Crystal	Space group	System	Functional	Remark	Result
Ti₇P₄	C2/m, #12	-	RPBE//rev-vdW-DF2	not checked against measurements	ΔGf(200 °C) in the harmonic approximation, relative to solid Ti and black P -1.091 eV atom⁻¹; ΔGf(300 °C) in the harmonic approximation, relative to solid Ti and black P -1.084 eV atom⁻¹; ΔGf(400 °C) in the harmonic approximation, relative to solid Ti and black P -1.078 eV atom⁻¹
Y2MgGe2	P4/mbm	r2SCAN structure	PBEsol	-	⟨vF⟩ 4.65 ×10⁵ m/s
reaction 2 Ni(dmap)2(g) + 2 Si2Cl6(g) → Ni2Si(s) + 4 CH3N(CH3)CH2C(CH3)O(g) + 3 SiCl4(g) + 2 H2(g)	-	dmap: 1-dimethylamino-2-propoxide	ωB97M-V with measured sublimation enthalpies and rev-vdW-DF2's formation energy of the solid	this method missed its lab check	reaction enthalpy ΔH at T = 298 K -0.72 eV
Si₂H₆* dissociation to SiH₃SiH₂* + H* on (CH₃)₃CN/Mo(110) with 1.7 (CH₃)₃CN species/nm²	-	supercell area of 1.75 nm²	harmonic transition-state theory on RPBE//rev-vdW-DF2	an adsorbed state may be short-lived; only a state on top of the layer, and a chemisorbed one may have been missed; it may split as it lands; the saddle is mainly another motion than the bond's breaking; the reactant is unbound in this method, so this means little	200 °C forward rate constant, log10(k/s⁻¹) 7.7; 300 °C forward rate constant, log10(k/s⁻¹) 8.3; 400 °C forward rate constant, log10(k/s⁻¹) 8.8
the gas-phase dissociation Ir(C2H4)(CO) → Ir(CO) + C2H4	-	-	ωB97M-V//ωB97X-D3(BJ)	not checked against measurements	ΔE_diss(0 K) 1.67 eV
amorphous Si₃N₄ with surface densities of 4.3 NH₂ and 4.3 NH per nm²	-	H2O adsorbed on a full inhibitor layer of methanesulfonic acid (bound by MeSO3H + NH2* → CH3SO3* + NH3; 3.4 per nm²), surface cell area 1.16 nm²	r2SCAN+rVV10	this method missed its lab check on layers' densities and losses; one patch of a glass that a learned potential made; the slab has a lower form	non-dissociative adsorption energy (negative if bound) -0.62 eV
m-zirconia	-	Hᵢ–Oᵢ complex, charge -1, atom: O with 1 H at 0.97 Å, 3 Zr at 2.19 to 2.38 Å and 6 O at 2.32 to 2.65 Å, part of the defect	HSE06 ΔSCF on r2SCAN geometries	such values missed their lab check	ΔEB(O 1s) relative to the perfect-crystal O site average 0.82 eV
silicon-I	-	Te_Si–Nᵢ complex, charge +1, atom: N with 3 Si at 1.71 to 1.76 Å, part of the defect	r2SCAN ΔSCF	such values missed their lab check; one k-point can split like atoms by about 0.3 eV	ΔEB(N 1s) relative to N_Si (q = -1) -0.18 eV; N 1s initial-state CLS vs. N_Si (q = -1) -0.46 eV; core-hole screening contribution to the N 1s binding-energy shift with respect to substitutional N_Si with charge -1 0.28 eV
gas-phase DEA reaction HfO₂ + e⁻ → HfO⁻ + O	-	-	ωB97M-V//ωB97X-D3(BJ)	not checked against measurements	thermochemical threshold at 0 K 4.75 eV
gaseous Ta(NEtMe)	-	name: (ethylmethylamido)tantalum	B2GP-PLYP-D3(BJ)//ωB97X-D3(BJ)	not checked against measurements; spin-contaminated	vertical EA 0.02 eV; adiabatic electron affinity EA_ad 0.09 eV; vertical photodetachment energy of the anion 0.18 eV
[11̄00](112̄6) STGB of hcp Ti	-	-	RPBE	the same calculation in r2SCAN missed its lab check; a lower structure may exist; may depend on the cell's size	GBE (grain boundary energy) 0.693 J/m2
TaC	Fm-3m	randomly placed S atoms on C sites, 12.0 per 100 lattice sites, or 24% of the C sites	PBEsol	-	typical dNN(S–S) 3.00 Å; typical nearest-neighbor distance from S to C 3.12 Å; typical nearest-neighbor distance from S to Ta 2.40 Å; typical dNN(C–C) 3.14 Å; typical nearest-neighbor distance from C to Ta 2.12 Å; typical dNN(Ta–Ta) 2.92 Å
H interstitial in low-density amorphous InGaZnO₄ (5.24 g/cm³)	-	168-atom supercell, sample 5	HSE06	a learned potential made the glass; the activation energy is too high, to judge by measurements	long-range migration barrier from the lowest-energy site, charge state +1 1.27 eV
vanadium disilicide	P6₂22, #180	freestanding 0.35-nm-thick (101̄0)-oriented thin film, 5 atomic planes thick, silicon outermost on each side, initially 0.64 Å from the silicon plane beneath	RPBE on rescaled r2SCAN geometries	not checked against measurements	E − E_bulk per atom (0 K, μ of excess atoms set to that of diamond-cubic Si) 0.678 eV atom⁻¹; nominal-area surface energy γ (0 K, excess atoms at the chemical potential of bulk Si in the diamond structure) 1.48 J/m2
reaction Ru(PhEt)* + O* → Ru(cyclo[C(CH2CH2)CHCHCHCHCH])* + OH* on Ru(10-15)	-	PhEt: ethylbenzene	harmonic transition-state theory on RPBE//rev-vdW-DF2	-	log10 k_fwd (s⁻¹ per site, unit coverages) at 200 °C -7.7; log10 k_fwd (s⁻¹ per site, unit coverages) at 300 °C -4.2; log10 k_fwd (s⁻¹ per site, unit coverages) at 400 °C -1.7; log10 of the reverse rate coefficient in s⁻¹ per surface site at 300 °C, for unit coverages of the reacting species -4.3
wurtzite AlN with Sc on 25% of the cation sites, with the dopants filling adjacent basal planes in turn	-	stress-free, Al36Sc12N48 cell	HSE06	-	static dielectric constant perpendicular to c at fixed strain 9.20; εzz (static, z ∥ c) at constant strain 10.17
the aqueous conversion of [WO3F(OH)]²⁻ (distorted trigonal bipyramidal, singlet) to [WO3F(OH)(H2O)]²⁻ (octahedral, singlet)	-	balanced by liquid water	ωB97M-V/SMD//B3LYP-D4 with no outer waters	not checked against measurements	standard Gibbs energy difference (products − reactants) at 25 °C 20.1 kJ mol⁻¹
lead telluride	Fm3̄m, #225	anion-centered coherent twin boundary (CTB) on (111)	LDA on r2SCAN geometries	not checked against measurements	fault energy per unit area 77.7 mJ/m²
dissociative electron ionisation of an isolated SiF₃(OAc) molecule giving neutral SiF₂(OAc), F⁺ and 2 outgoing electrons	-	-	r2SCAN-D4//ωB97X-D3(BJ)	not checked against measurements	thermochemical threshold at 0 K 24.34 eV
SiH₂F* → SiHF* + H* on Rh(211)	-	-	r2SCAN+rVV10//rev-vdW-DF2	not checked against measurements; a bond is so stretched that an adsorbate may be little more than its pieces; the slab's lower magnetic state isn't used	reaction energy for separately adsorbed reactants and products -0.98 eV
gaseous SeOCl2	-	name: dichlorooxoselenium	r2SCAN-D4//ωB97X-D3(BJ)	not checked against measurements	VIE 10.93 eV; adiabatic ionization energy 10.76 eV; vertical EA 0.93 eV; vertical photodetachment energy of the anion 4.14 eV
zinc-blende SiGe	F-43m	C on Si's site next to a vacancy of Si, an ordered alloy, net spin 1 μB at charge +1 and 0 μB at charge 0	HISS	the same atoms are lower as another defect; the spin is unsure; may be a broken-symmetry spin state; such values missed their lab check	lattice relaxation energy in charge state +1, starting from the relaxed structure of charge state 0 0.10 eV; S (q = +1, from the q = 0 geometry) 6.5; effective phonon energy at charge +1, +1/0 configuration coordinate 15 meV; lattice relaxation energy in charge state 0, starting from the relaxed structure of charge state +1 0.10 eV; S (q = 0, from the q = +1 geometry) 6.8; effective phonon energy at charge 0, +1/0 configuration coordinate 15 meV
pristine TiN(100)	-	reaction [C4H9S]* + MoOF4 → F* + [C4H9S]MoOF3* at a full inhibitor layer of butanethiol (bound by BuSH → C4H9S* + ½ H2; 5.6 per nm²), surface cell area 1.78 nm²	rev-vdW-DF2//r2SCAN+rVV10	not checked against measurements; in the adsorbed product the ligand only bridges to the surface; other bonds change too; the reference layer relaxed to a lower form	reaction energy to the adsorbed products, relative to the separated reactants -0.56 eV
gas-phase reaction AlBr3(C2H4) → AlBr3 + C2H4	-	-	a collision-limit estimate on CCSD(T)//PBE0-D3(BJ)	not checked against measurements; at the collision or kT/h limit	log10 of an upper bound on the high-pressure rate constant in s⁻¹ at 400 °C 13.1